formula; space group; theory; remark; electronic density of states near the Fermi level (within about 0.2 eV) [states/eV per atom]
tetragonal Dy2 In1 O1 Sc1; P4/mmm, no. 123; DFT (PBEsol); doubtful; 3.296